Ni2PdPtSi3Ge [Pm, No. 6] was studied in LAK (remark: doubtful: it includes the strain energy of another functional's geometry), where its energy of mixing from PtPdNi2Ge4 and PtPdNi2Si4 in the Pm structure equals 2.397 meV/atom. Ni2PdPtSiGe3 [Pm, No. 6] was studied in LDA (remark: doubtful: it includes the strain energy of another functional's geometry), where its energy of mixing from PtPdNi2Ge4 and PtPdNi2Si4 in the Pm structure equals 5.695 meV/atom.